Simulation summary

When BaCaPb (No. 62) is calculated with HSE06 with spin-orbit coupling, the ΔEg (smallest vertical gap minus band gap, HSE06 with SOC) is 0.06 eV and the spin–orbit lowering of the HSE06 gap Eg is 0.22 eV.
When the (001) surface of Y3SiTe2 (Immm) is calculated with r²SCAN+rVV10, the E_surf is 0.76 J/m^2.